First-principles data

DFT-r2SCAN gives tetragonal Ca$_{2}$Ir$_{3}$AuGa$_{4}$ [P$\bar{4}$m2] an absorption of a small sphere in water (400 to 700 nm) of 19 μm²/μm³ and an absorption of a small sphere in water (700 to 1350 nm) of 4.6 μm²/μm³.

DFT-r2SCAN predicts that Pt5CuZn6 [P2/m] has an absorption of a small sphere in water (400 to 700 nm) of 21 μm²/μm³ and an absorption of a small sphere in water (700 to 1350 nm) of 5.0 μm²/μm³.

DFT-r2SCAN gives orthorhombic Ga2Ir2PdZnZr3 [Amm2] an absorption of a small sphere in water (400 to 700 nm) of 12 μm²/μm³ and an absorption of a small sphere in water (700 to 1350 nm) of 5.4 μm²/μm³.

DFT-r2SCAN gives hexagonal Zr$_{5}$PtSb$_{3}$ [P6$_{3}$/mcm] an absorption of a small sphere in water (400 to 700 nm) of 15 μm²/μm³ and an absorption of a small sphere in water (700 to 1350 nm) of 4.8 μm²/μm³.

DFT-r2SCAN gives YCuAg [P21/c] an absorption of a small sphere in water (400 to 700 nm) of 27 μm²/μm³ and an absorption of a small sphere in water (700 to 1350 nm) of 4.7 μm²/μm³.

DFT-r2SCAN gives CaPdSi3 [I4mm] an absorption of a small sphere in water (400 to 700 nm) of 13 μm²/μm³ and an absorption of a small sphere in water (700 to 1350 nm) of 5.7 μm²/μm³.

DFT-r2SCAN predicts that cubic HfRu$_{3}$B [Pm$\bar{3}$m] has an absorption of a small sphere in water (400 to 700 nm) of 5.1 μm²/μm³ and an absorption of a small sphere in water (700 to 1350 nm) of 6.5 μm²/μm³.

DFT-r2SCAN gives orthorhombic Pt$_{6}$Cu$_{5}$Si [Immm] an absorption of a small sphere in water (400 to 700 nm) of 16 μm²/μm³ and an absorption of a small sphere in water (700 to 1350 nm) of 5.2 μm²/μm³.

DFT-r2SCAN predicts that orthorhombic La$_{2}$PtSn$_{3}$ [Pmm2] has an absorption of a small sphere in water (400 to 700 nm) of 15 μm²/μm³ and an absorption of a small sphere in water (700 to 1350 nm) of 5.3 μm²/μm³.

DFT-r2SCAN gives cubic ScMgPdPt [F$\bar{4}$3m] an absorption of a small sphere in water (400 to 700 nm) of 31 μm²/μm³ and an absorption of a small sphere in water (700 to 1350 nm) of 4.0 μm²/μm³.

DFT-r2SCAN gives tetragonal LaCuAlGe$_{2}$ [I$\bar{4}$m2] an absorption of a small sphere in water (400 to 700 nm) of 13 μm²/μm³ and an absorption of a small sphere in water (700 to 1350 nm) of 5.2 μm²/μm³.

DFT-r2SCAN gives ThCu4Si3 [P4/mmm] an absorption of a small sphere in water (400 to 700 nm) of 13 μm²/μm³ and an absorption of a small sphere in water (700 to 1350 nm) of 7.8 μm²/μm³.

DFT-r2SCAN gives orthorhombic Nb$_{2}$RhIr$_{5}$ [Pbam] an absorption of a small sphere in water (400 to 700 nm) of 5.6 μm²/μm³ and an absorption of a small sphere in water (700 to 1350 nm) of 2.8 μm²/μm³.

DFT-r2SCAN gives trigonal Nb$_{3}$V$_{8}$Al [P3m1] an absorption of a small sphere in water (400 to 700 nm) of 10 μm²/μm³ and an absorption of a small sphere in water (700 to 1350 nm) of 3.6 μm²/μm³.

DFT-r2SCAN gives tetragonal Pd$_{8}$Ga$_{2}$P [P4/mmm] an absorption of a small sphere in water (400 to 700 nm) of 14 μm²/μm³ and an absorption of a small sphere in water (700 to 1350 nm) of 3.1 μm²/μm³.

r²SCAN+rVV10 predicts that orthorhombic CuScGeTe$_{3}$ [Cmcm] has an absorption of a small sphere in water (400 to 700 nm) of 10 μm²/μm³ and an absorption of a small sphere in water (700 to 1350 nm) of 1.7 μm²/μm³.

DFT-r2SCAN predicts that cubic Sr$_{4}$CaB$_{3}$N$_{6}$ [Im$\bar{3}$m] has an absorption of a small sphere in water (400 to 700 nm) of 2.7 μm²/μm³ and an absorption of a small sphere in water (700 to 1350 nm) of 17 μm²/μm³.

DFT-r2SCAN predicts that MgPd2Al3 [P6/mmm] has an absorption of a small sphere in water (400 to 700 nm) of 21 μm²/μm³ and an absorption of a small sphere in water (700 to 1350 nm) of 3.2 μm²/μm³.

DFT-r2SCAN gives orthorhombic Y$_{2}$Pd$_{3}$ [Immm] an absorption of a small sphere in water (400 to 700 nm) of 18 μm²/μm³ and an absorption of a small sphere in water (700 to 1350 nm) of 7.5 μm²/μm³.

DFT-r2SCAN predicts that orthorhombic Ni$_{5}$Zn [Cmmm] has an absorption of a small sphere in water (400 to 700 nm) of 17 μm²/μm³ and an absorption of a small sphere in water (700 to 1350 nm) of 3.4 μm²/μm³.

DFT-r2SCAN gives MnAgAuZn [F-43m] an absorption of a small sphere in water (400 to 700 nm) of 32 μm²/μm³ and an absorption of a small sphere in water (700 to 1350 nm) of 1.9 μm²/μm³.

DFT-r2SCAN predicts that rhombohedral Y$_{8}$P$_{3}$NS$_{3}$ [R$\bar{3}$m] has an absorption of a small sphere in water (400 to 700 nm) of 18 μm²/μm³ and an absorption of a small sphere in water (700 to 1350 nm) of 17 μm²/μm³.

DFT-r2SCAN gives hexagonal Hf$_{3}$NiZn$_{2}$Al$_{3}$ [P$\bar{6}$2m] an absorption of a small sphere in water (400 to 700 nm) of 13 μm²/μm³ and an absorption of a small sphere in water (700 to 1350 nm) of 3.9 μm²/μm³.

DFT-r2SCAN predicts that ScAg4 [I4/m] has an absorption of a small sphere in water (400 to 700 nm) of 17 μm²/μm³ and an absorption of a small sphere in water (700 to 1350 nm) of 3.7 μm²/μm³.

DFT-r2SCAN gives cubic ScRh$_{7}$ [Fm$\bar{3}$m] an absorption of a small sphere in water (400 to 700 nm) of 11 μm²/μm³ and an absorption of a small sphere in water (700 to 1350 nm) of 1.7 μm²/μm³.

DFT-r2SCAN predicts that tetragonal Sc$_{2}$InSb [I$\bar{4}$m2] has an absorption of a small sphere in water (400 to 700 nm) of 12 μm²/μm³ and an absorption of a small sphere in water (700 to 1350 nm) of 5.0 μm²/μm³.

DFT-r2SCAN gives tetragonal Hf$_{3}$Re$_{2}$Zn [P4/mmm] an absorption of a small sphere in water (400 to 700 nm) of 7.2 μm²/μm³ and an absorption of a small sphere in water (700 to 1350 nm) of 8.3 μm²/μm³.

DFT-r2SCAN predicts that LaPdSn5 [P4/mmm] has an absorption of a small sphere in water (400 to 700 nm) of 12 μm²/μm³ and an absorption of a small sphere in water (700 to 1350 nm) of 2.9 μm²/μm³.

DFT-r2SCAN gives NiRh3Al4 [P4/mmm] an absorption of a small sphere in water (400 to 700 nm) of 20 μm²/μm³ and an absorption of a small sphere in water (700 to 1350 nm) of 6.9 μm²/μm³.

DFT-r2SCAN predicts that rhombohedral BaPd$_{4}$CuSb$_{2}$ [R$\bar{3}$m] has an absorption of a small sphere in water (400 to 700 nm) of 26 μm²/μm³ and an absorption of a small sphere in water (700 to 1350 nm) of 5.9 μm²/μm³.

DFT-r2SCAN gives tetragonal Y$_{2}$Pt$_{4}$CuP$_{3}$ [P$\bar{4}$m2] an absorption of a small sphere in water (400 to 700 nm) of 16 μm²/μm³ and an absorption of a small sphere in water (700 to 1350 nm) of 8.2 μm²/μm³.

DFT-r2SCAN predicts that orthorhombic Mg$_{6}$Rh [Cmcm] has an absorption of a small sphere in water (400 to 700 nm) of 15 μm²/μm³ and an absorption of a small sphere in water (700 to 1350 nm) of 3.3 μm²/μm³.